Simulation summary

When a neutral Mn vacancy in YMn2O5 [Pbam] (site 4h at 0.09 0.65 0.5, Mn-rich) is calculated with r2SCAN+U, the formation energy is 8.3 eV. We ran r²SCAN on a neutral Al vacancy in Y5PdAl4 [P4/mmm, no. 123] (Wyckoff site 2h, x = 0.5, y = 0.5, z = 0.1, aluminum-rich growth) and found that its formation energy is 1.1 eV. When a neutral Ni vacancy in NiPt8 [I4/mmm, no. 139] (Ni-rich limit) is calculated with r²SCAN, the formation energy is 1.0 eV. We ran r²SCAN on a neutral H vacancy in Zn(OH)2 [P212121] (site 4a at 0.03 0.14 0.84, H-rich) and found that its formation energy is 3.0 eV. We ran r²SCAN on a neutral O vacancy in Sr4Nb2O9 [P63/m, no. 176] (Wyckoff site 6h, x = 0.45, y = 0.04, z = 0.25, oxygen-rich growth) and found that its formation energy is 5.8 eV. When a neutral Si vacancy in Rb6Si10O23 [Amm2, no. 38] (8f (0.19, 0.2, 0.97), under silicon-rich growth conditions) is calculated with r²SCAN, the formation energy is 12.6 eV. When a neutral Y vacancy in Ba2YGaS5 [P-1, no. 2] (Y-rich limit) is calculated with r2SCAN+rVV10, the formation energy is 8.8 eV. We ran r²SCAN on a neutral Pr vacancy in LaPrMgPb [F-43m, no. 216] (Pr-rich limit) and found that its formation energy is 1.2 eV. We ran r²SCAN on a neutral Al vacancy in SrAl2Si2 [P-3m1] (Al-rich) and found that its formation energy is 2.7 eV. We ran r²SCAN on a neutral Si vacancy in X2-Y2SiO5 [C2/c, no. 15] (Si-rich limit) and found that its formation energy is 13.5 eV. We ran r²SCAN on a neutral Pd vacancy in LaPd2Si2 [I4/mmm, no. 139] (Pd-rich limit) and found that its formation energy is 2.0 eV. When a neutral Ca vacancy in CaGeN2 [I-42d] (Ca-rich) is calculated with r²SCAN, the formation energy is 5.4 eV.